Relaxed structures from a DFT study of Bi at the Σ11 (332)[1-10] symmetric tilt grain boundary in fcc Cu

They can include metastable forms and reference structures, such as a clean host or a free molecule. Learned potentials proposed many of the starting structures, and made any amorphous part.

A slab (BiCu247), relaxed in r2SCAN with the first 40 atoms held:
248
Lattice="10.1135 0 0 5.0567 11.8591 0 0 0 36.2" pbc="T T F"
Cu 3.795 3.041 16.538
Cu 6.323 3.041 16.538
Cu 8.852 3.041 16.538
Cu 11.379 3.041 16.538
Cu 2.531 0.816 16.65
Cu 5.059 0.816 16.65
Cu 7.587 0.816 16.65
Cu 10.115 0.816 16.65
Cu 6.323 10.397 17.02
Cu 8.852 10.397 17.02
Cu 11.379 10.397 17.02
Cu 13.908 10.397 17.02
Cu 3.795 6.149 17.54
Cu 6.323 6.149 17.54
Cu 8.852 6.149 17.54
Cu 11.379 6.149 17.54
Cu 5.059 8.313 17.496
Cu 7.587 8.313 17.496
Cu 10.115 8.313 17.496
Cu 12.644 8.313 17.496
Cu 1.266 0.22 18.663
Cu 3.795 0.22 18.663
Cu 6.323 0.22 18.663
Cu 8.852 0.22 18.663
Cu 2.531 2.384 18.707
Cu 5.059 2.384 18.707
Cu 7.587 2.384 18.707
Cu 10.115 2.384 18.707
Cu 3.795 4.467 19.183
Cu 6.323 4.467 19.183
Cu 8.852 4.467 19.183
Cu 11.379 4.467 19.183
Cu 5.059 6.745 19.553
Cu 7.587 6.745 19.553
Cu 10.115 6.745 19.553
Cu 12.644 6.745 19.553
Cu 6.323 8.971 19.665
Cu 8.852 8.971 19.665
Cu 11.379 8.971 19.665
Cu 13.908 8.971 19.665
Cu 6.317 11.562 6.496
Cu 8.845 11.562 6.496
Cu 11.373 11.561 6.496
Cu 13.901 11.561 6.496
Cu 5.052 9.446 6.798
Cu 7.581 9.446 6.798
Cu 10.109 9.446 6.798
Cu 12.638 9.446 6.798
Cu 3.789 7.309 7.148
Cu 6.317 7.309 7.148
Cu 8.845 7.309 7.149
Cu 11.374 7.309 7.147
Cu 2.525 5.163 7.5
Cu 5.053 5.163 7.5
Cu 7.581 5.163 7.501
Cu 10.11 5.163 7.5
Cu 3.79 3.019 7.851
Cu 6.318 3.019 7.851
Cu 8.846 3.019 7.852
Cu 11.374 3.019 7.852
Cu 2.525 0.904 8.24
Cu 5.054 0.904 8.239
Cu 7.581 0.904 8.24
Cu 10.11 0.904 8.24
Cu 6.319 10.573 8.701
Cu 8.847 10.573 8.702
Cu 11.375 10.573 8.702
Cu 13.903 10.573 8.702
Cu 5.055 8.389 9.039
Cu 7.583 8.389 9.04
Cu 10.112 8.389 9.039
Cu 12.64 8.389 9.039
Cu 3.79 6.218 9.394
Cu 6.319 6.218 9.394
Cu 8.847 6.217 9.394
Cu 11.375 6.218 9.393
Cu 2.528 4.051 9.756
Cu 5.056 4.051 9.756
Cu 7.584 4.051 9.756
Cu 10.112 4.051 9.756
Cu 1.264 1.91 10.168
Cu 3.792 1.909 10.168
Cu 6.321 1.91 10.168
Cu 8.849 1.909 10.168
Cu 5.058 11.648 10.593
Cu 7.586 11.648 10.592
Cu 10.114 11.648 10.592
Cu 12.642 11.648 10.592
Cu 6.322 9.473 10.937
Cu 8.85 9.473 10.937
Cu 11.378 9.473 10.937
Cu 13.907 9.472 10.937
Cu 5.058 7.297 11.288
Cu 7.586 7.297 11.288
Cu 10.114 7.297 11.288
Cu 12.643 7.297 11.288
Cu 3.794 5.124 11.655
Cu 6.322 5.125 11.656
Cu 8.85 5.124 11.656
Cu 11.379 5.124 11.654
Cu 2.529 2.974 12.063
Cu 5.057 2.975 12.063
Cu 7.586 2.975 12.063
Cu 10.113 2.974 12.063
Cu 1.263 0.861 12.525
Cu 3.791 0.86 12.524
Cu 6.32 0.86 12.523
Cu 8.848 0.86 12.524
Cu 5.055 10.545 12.852
Cu 7.584 10.546 12.852
Cu 10.112 10.546 12.851
Cu 12.64 10.546 12.851
Cu 3.79 8.377 13.189
Cu 6.319 8.378 13.188
Cu 8.847 8.378 13.189
Cu 11.375 8.378 13.188
Cu 5.055 6.207 13.547
Cu 7.584 6.207 13.547
Cu 10.112 6.206 13.546
Cu 12.64 6.206 13.546
Cu 3.792 4.029 13.946
Cu 6.32 4.029 13.946
Cu 8.849 4.028 13.947
Cu 11.377 4.029 13.945
Cu 2.529 1.956 14.468
Cu 5.057 1.955 14.467
Cu 7.584 1.955 14.468
Cu 10.113 1.956 14.468
Cu 6.322 11.605 14.767
Cu 8.851 11.605 14.767
Cu 11.379 11.606 14.766
Cu 13.907 11.605 14.767
Cu 5.058 9.426 15.111
Cu 7.586 9.427 15.111
Cu 10.115 9.428 15.109
Cu 12.642 9.428 15.109
Cu 3.794 7.3 15.44
Cu 6.323 7.3 15.439
Cu 8.852 7.301 15.44
Cu 11.38 7.3 15.438
Cu 2.53 5.068 15.776
Cu 5.059 5.068 15.776
Cu 7.587 5.068 15.776
Cu 10.116 5.069 15.775
Cu 5.06 11 20.429
Cu 7.586 11 20.428
Cu 10.115 10.999 20.427
Cu 12.644 10.999 20.427
Cu 1.266 1.372 20.763
Cu 3.795 1.37 20.764
Cu 6.324 1.369 20.765
Cu 8.852 1.37 20.764
Cu 2.53 3.497 21.095
Cu 5.058 3.495 21.093
Cu 7.588 3.495 21.093
Cu 10.115 3.497 21.096
Cu 3.795 5.674 21.434
Cu 6.323 5.672 21.438
Cu 8.851 5.674 21.435
Cu 11.379 5.675 21.435
Cu 5.061 7.888 21.733
Cu 7.584 7.888 21.733
Cu 10.114 7.886 21.734
Cu 12.644 7.886 21.733
Cu 6.322 9.964 22.266
Cu 8.85 9.96 22.253
Cu 11.378 9.96 22.255
Cu 13.907 9.96 22.253
Cu 2.526 0.279 22.662
Cu 5.055 0.277 22.658
Cu 7.586 0.277 22.658
Cu 10.115 0.279 22.663
Cu 1.263 2.447 23.02
Cu 3.79 2.446 23.02
Cu 6.32 2.447 23.013
Cu 8.85 2.446 23.02
Cu 2.527 4.614 23.353
Cu 5.053 4.611 23.355
Cu 7.587 4.611 23.354
Cu 10.115 4.614 23.354
Cu 3.793 6.79 23.671
Cu 6.32 6.788 23.674
Cu 8.848 6.791 23.669
Cu 11.377 6.792 23.675
Cu 5.056 8.909 24.138
Cu 7.587 8.908 24.137
Cu 10.113 8.907 24.135
Cu 12.644 8.907 24.135
Cu 8.852 11.055 24.545
Cu 11.38 11.055 24.548
Cu 13.908 11.055 24.546
Cu 6.323 11.06 24.567
Cu 2.529 1.365 24.929
Cu 5.06 1.367 24.915
Cu 7.586 1.367 24.915
Cu 10.117 1.366 24.93
Cu 3.788 3.537 25.274
Cu 6.323 3.539 25.265
Cu 8.859 3.538 25.275
Cu 11.38 3.539 25.275
Cu 2.53 5.72 25.605
Cu 5.055 5.717 25.604
Cu 7.591 5.717 25.604
Cu 10.116 5.719 25.605
Cu 3.793 7.839 26.022
Cu 6.322 7.841 26.018
Cu 8.851 7.839 26.022
Cu 11.379 7.84 26.027
Cu 10.115 9.98 26.444
Cu 12.642 9.981 26.444
Cu 5.056 9.984 26.452
Cu 7.586 9.984 26.451
Cu 3.791 0.29 26.811
Cu 6.32 0.292 26.807
Cu 8.849 0.29 26.811
Cu 1.264 0.309 26.853
Cu 2.511 2.449 27.192
Cu 10.131 2.449 27.193
Cu 5.051 2.463 27.162
Cu 7.59 2.463 27.163
Cu 3.788 4.641 27.5
Cu 8.853 4.641 27.5
Cu 11.377 4.645 27.499
Cu 6.32 4.651 27.489
Cu 5.056 6.834 27.941
Cu 7.583 6.834 27.942
Cu 10.11 6.832 27.946
Cu 12.643 6.831 27.946
Cu 6.32 8.933 28.341
Cu 8.853 8.936 28.346
Cu 11.377 8.934 28.349
Cu 13.901 8.937 28.347
Cu 5.037 11.063 28.708
Cu 7.602 11.061 28.708
Cu 10.122 11.082 28.692
Cu 12.63 11.083 28.693
Cu 6.32 1.386 29.048
Cu 3.827 1.383 29.063
Cu 8.813 1.385 29.062
Cu 5.066 3.54 29.395
Cu 7.573 3.541 29.395
Cu 2.545 3.557 29.418
Cu 10.095 3.559 29.419
Cu 3.797 5.662 29.697
Cu 6.319 5.66 29.695
Cu 8.842 5.663 29.697
Cu 11.376 5.672 29.698
Bi 1.263 1.219 30.079

A slab (BiCu247), relaxed in r2SCAN with the first 40 atoms held:
248
Lattice="10.1135 0 0 5.0567 11.8591 0 0 0 36.2" pbc="T T F"
Cu 3.795 3.041 16.538
Cu 6.323 3.041 16.538
Cu 8.852 3.041 16.538
Cu 11.379 3.041 16.538
Cu 2.531 0.816 16.65
Cu 5.059 0.816 16.65
Cu 7.587 0.816 16.65
Cu 10.115 0.816 16.65
Cu 6.323 10.397 17.02
Cu 8.852 10.397 17.02
Cu 11.379 10.397 17.02
Cu 13.908 10.397 17.02
Cu 3.795 6.149 17.54
Cu 6.323 6.149 17.54
Cu 8.852 6.149 17.54
Cu 11.379 6.149 17.54
Cu 5.059 8.313 17.496
Cu 7.587 8.313 17.496
Cu 10.115 8.313 17.496
Cu 12.644 8.313 17.496
Cu 1.266 0.22 18.663
Cu 3.795 0.22 18.663
Cu 6.323 0.22 18.663
Cu 8.852 0.22 18.663
Cu 2.531 2.384 18.707
Cu 5.059 2.384 18.707
Cu 7.587 2.384 18.707
Cu 10.115 2.384 18.707
Cu 3.795 4.467 19.183
Cu 6.323 4.467 19.183
Cu 8.852 4.467 19.183
Cu 11.379 4.467 19.183
Cu 5.059 6.745 19.553
Cu 7.587 6.745 19.553
Cu 10.115 6.745 19.553
Cu 12.644 6.745 19.553
Cu 6.323 8.971 19.665
Cu 8.852 8.971 19.665
Cu 11.379 8.971 19.665
Cu 13.908 8.971 19.665
Cu 6.321 11.563 6.495
Cu 8.85 11.563 6.495
Cu 11.378 11.563 6.495
Cu 13.907 11.563 6.495
Cu 5.058 9.448 6.797
Cu 7.586 9.448 6.797
Cu 10.114 9.448 6.796
Cu 12.643 9.448 6.797
Cu 3.794 7.31 7.147
Cu 6.322 7.311 7.147
Cu 8.851 7.31 7.147
Cu 11.379 7.31 7.147
Cu 2.529 5.165 7.499
Cu 5.058 5.164 7.499
Cu 7.586 5.165 7.499
Cu 10.115 5.165 7.499
Cu 3.794 3.02 7.849
Cu 8.851 3.02 7.85
Cu 6.322 3.02 7.85
Cu 11.379 3.02 7.85
Cu 2.53 0.906 8.238
Cu 5.058 0.906 8.238
Cu 7.587 0.905 8.238
Cu 10.115 0.905 8.238
Cu 6.323 10.574 8.701
Cu 8.852 10.574 8.7
Cu 11.38 10.574 8.7
Cu 13.908 10.575 8.7
Cu 5.059 8.39 9.038
Cu 7.588 8.39 9.039
Cu 10.116 8.39 9.038
Cu 12.645 8.39 9.038
Cu 3.795 6.218 9.392
Cu 6.323 6.219 9.393
Cu 8.852 6.218 9.393
Cu 11.38 6.219 9.393
Cu 2.532 4.052 9.755
Cu 5.06 4.052 9.755
Cu 7.588 4.052 9.755
Cu 10.117 4.052 9.755
Cu 1.268 1.911 10.167
Cu 3.796 1.911 10.167
Cu 6.325 1.911 10.167
Cu 8.853 1.911 10.167
Cu 5.061 11.649 10.591
Cu 7.59 11.649 10.591
Cu 10.119 11.649 10.591
Cu 12.647 11.649 10.591
Cu 6.326 9.473 10.937
Cu 8.854 9.474 10.936
Cu 11.382 9.474 10.936
Cu 13.911 9.474 10.936
Cu 5.061 7.298 11.287
Cu 7.59 7.298 11.287
Cu 10.118 7.298 11.287
Cu 12.647 7.298 11.287
Cu 3.797 5.125 11.654
Cu 6.326 5.125 11.654
Cu 8.854 5.125 11.655
Cu 11.382 5.125 11.655
Cu 2.531 2.976 12.062
Cu 5.06 2.975 12.062
Cu 7.588 2.975 12.062
Cu 10.116 2.975 12.063
Cu 1.266 0.861 12.523
Cu 3.794 0.861 12.523
Cu 6.323 0.861 12.524
Cu 8.851 0.861 12.523
Cu 5.058 10.546 12.851
Cu 7.586 10.546 12.851
Cu 10.115 10.546 12.851
Cu 12.642 10.546 12.851
Cu 3.792 8.378 13.188
Cu 6.32 8.377 13.188
Cu 8.848 8.378 13.187
Cu 11.378 8.378 13.187
Cu 5.057 6.206 13.545
Cu 7.585 6.206 13.546
Cu 10.114 6.207 13.545
Cu 12.642 6.207 13.545
Cu 3.794 4.029 13.945
Cu 6.322 4.029 13.945
Cu 8.85 4.029 13.945
Cu 11.379 4.029 13.946
Cu 2.53 1.956 14.467
Cu 5.058 1.956 14.467
Cu 7.586 1.956 14.468
Cu 10.115 1.956 14.467
Cu 6.323 11.606 14.767
Cu 8.852 11.605 14.766
Cu 11.379 11.605 14.768
Cu 13.908 11.605 14.767
Cu 5.059 9.427 15.11
Cu 7.587 9.427 15.11
Cu 10.115 9.426 15.109
Cu 12.644 9.427 15.109
Cu 3.796 7.3 15.439
Cu 6.324 7.3 15.44
Cu 8.852 7.3 15.438
Cu 11.381 7.3 15.439
Cu 2.531 5.069 15.775
Cu 5.06 5.068 15.776
Cu 7.588 5.068 15.776
Cu 10.116 5.069 15.774
Cu 5.057 10.998 20.427
Cu 7.59 10.998 20.426
Cu 10.117 10.998 20.43
Cu 12.644 10.999 20.43
Cu 1.268 1.368 20.767
Cu 3.796 1.369 20.766
Cu 6.324 1.371 20.765
Cu 8.852 1.37 20.765
Cu 2.53 3.498 21.093
Cu 5.059 3.498 21.094
Cu 7.588 3.498 21.094
Cu 10.118 3.498 21.092
Cu 3.796 5.676 21.433
Cu 6.324 5.677 21.437
Cu 8.852 5.676 21.432
Cu 11.38 5.677 21.438
Cu 5.058 7.889 21.732
Cu 7.588 7.889 21.732
Cu 10.117 7.888 21.737
Cu 12.642 7.888 21.736
Cu 6.322 9.963 22.251
Cu 8.854 9.962 22.263
Cu 11.379 9.962 22.264
Cu 13.905 9.962 22.263
Cu 2.53 0.276 22.662
Cu 5.059 0.279 22.663
Cu 7.584 0.278 22.663
Cu 10.112 0.276 22.662
Cu 1.264 2.448 23.017
Cu 3.791 2.452 23.012
Cu 6.32 2.453 23.016
Cu 8.849 2.451 23.014
Cu 2.529 4.62 23.35
Cu 5.056 4.62 23.351
Cu 7.586 4.619 23.352
Cu 10.112 4.619 23.351
Cu 3.795 6.794 23.671
Cu 6.322 6.796 23.677
Cu 8.847 6.794 23.672
Cu 11.377 6.794 23.679
Cu 5.061 8.911 24.134
Cu 7.583 8.912 24.134
Cu 10.115 8.908 24.148
Cu 12.642 8.907 24.147
Cu 6.323 11.056 24.552
Cu 8.856 11.056 24.559
Cu 11.38 11.055 24.562
Cu 13.904 11.055 24.558
Cu 2.534 1.371 24.918
Cu 5.06 1.374 24.916
Cu 7.587 1.374 24.916
Cu 10.113 1.371 24.917
Cu 3.795 3.548 25.265
Cu 6.324 3.547 25.268
Cu 8.852 3.548 25.265
Cu 11.381 3.548 25.263
Cu 2.532 5.728 25.607
Cu 5.061 5.724 25.608
Cu 7.586 5.724 25.607
Cu 10.116 5.726 25.607
Cu 3.799 7.851 26.025
Cu 6.323 7.85 26.028
Cu 8.846 7.851 26.026
Cu 11.379 7.854 26.041
Cu 5.052 9.988 26.451
Cu 7.593 9.988 26.45
Cu 10.132 9.972 26.472
Cu 12.625 9.971 26.472
Cu 1.264 0.299 26.806
Cu 3.799 0.29 26.816
Cu 6.321 0.292 26.815
Cu 8.843 0.29 26.816
Cu 2.528 2.468 27.162
Cu 5.054 2.468 27.164
Cu 7.589 2.468 27.164
Cu 10.116 2.468 27.162
Cu 6.322 4.644 27.5
Cu 3.791 4.652 27.5
Cu 8.852 4.653 27.5
Cu 11.378 4.652 27.499
Cu 5.064 6.836 27.95
Cu 10.102 6.838 27.933
Cu 12.654 6.837 27.933
Cu 7.578 6.837 27.95
Cu 6.321 8.958 28.346
Cu 8.837 8.961 28.364
Cu 13.918 8.959 28.364
Cu 5.065 11.111 28.702
Cu 7.576 11.112 28.701
Cu 10.102 11.117 28.719
Cu 12.652 11.115 28.72
Cu 1.264 1.4 29.056
Cu 3.789 1.4 29.056
Cu 6.321 1.403 29.053
Cu 8.853 1.399 29.056
Cu 2.524 3.541 29.403
Cu 5.054 3.533 29.408
Cu 7.588 3.533 29.407
Cu 10.118 3.541 29.403
Bi 11.376 8.764 29.539
Cu 3.797 5.647 29.708
Cu 6.32 5.645 29.703
Cu 8.845 5.648 29.708
Cu 11.378 5.667 29.714
